## a-In–Ga–Zn–O with cation ratio In:Ga:Zn = 2:1:2, O atom (bonded to 1 In, 1 Ga and 2 Zn; 2.79 Å from the defect) at interstitial H (charge -1; as H on metal; nearest metals In at 1.8 Å, In at 2.0 Å, Zn at 2.4 Å, Zn at 2.7 Å and In at 3.2 Å)
LAK on r²SCAN geometries results
remark: such values missed their lab check; a learned potential made the glass; usually not the lowest form at this charge
C_Q (e²qQ/h) of ¹⁷O: -1.81 MHz

## a-InGaZnO$_4$ at a low density of 4.75 g/cm³, O atom (bonded to 1 In, 1 Ga and 1 Zn; to 2 In, 1 Ga and 1 Zn without the defect; 2.19 Å from the defect) at an O vacancy (charge +2; the missing O was bonded to 1 In, 1 Ga and 2 Zn; nearest metals Zn at 1.9 Å, Ga at 2.2 Å, In at 2.6 Å, Zn at 2.7 Å and Zn at 3.0 Å)
HSE06 on r²SCAN geometries results
remark: such values missed their lab check; a learned potential made the glass; includes a lasting rearrangement of the glass
C_Q (e²qQ/h) of ¹⁷O: 6.37 MHz

## amorphous In-Ga-O with In:Ga = 2:1, O atom (bonded to 1 In and 2 Ga at 1.88 to 2.11 Å), pristine structure from quench run 6
r²SCAN with semicore states results
remark: such values missed their lab check; a learned potential made the glass
C_Q (e²qQ/h) of ¹⁷O: 5.30 MHz

## amorphous In-Zn oxide (In:Zn = 1:3), O atom (bonded to 2 In and 2 Zn; 3.74 Å from the defect) at interstitial H (charge -1; as H on metal; nearest metals Zn at 1.6 Å, Zn at 1.7 Å, Zn at 2.0 Å, Zn at 2.6 Å and Zn at 3.4 Å)
DFT (r2SCAN) results
remark: such values missed their lab check; a learned potential made the glass; usually not the lowest form at this charge
C_Q (e²qQ/h) of ¹⁷O: 2.07 MHz
asymmetry parameter of the nuclear quadrupole interaction: 0.79